O-terminated TiN(111) with 1 ML O on the sites of the next N layer and H on 1/3 of the O atoms, reaction O-H* + Ru(EtCp)2 → O-Ru(EtCp)* + EtCpH (Ru(EtCp)2 = bis(ethylcyclopentadienyl)ruthenium) at a full inhibitor layer of trimethoxy(propyl)silane (bound by Si(nPr)(OMe)3 + H* → SiC5H13O2* + CH4O; 1.8 per nm²), 1.62 nm² supercell, gas pressure 10 Pa
functional: transition-state theory on optB88-vdW//r2SCAN+rVV10
remark: not checked against measurements; an unconfirmed saddle; with estimated vibrations
Arrhenius activation energy E_a with the adsorbed state as initial state, T = 250 °C: 2.57 eV
log10 of the rate constant from the adsorbed state in s⁻¹ at 250 °C: -11.2
log10 of the probability of reaction per gas-surface collision at 250 °C: -20.6

the gas-phase dissociative ionization e⁻ + NF2Br → NF2⁺ + Br + 2 e⁻
functional: ωB97M-V//ωB97X-D3(BJ)
remark: not checked against measurements
thermochemical threshold at 0 K: 12.47 eV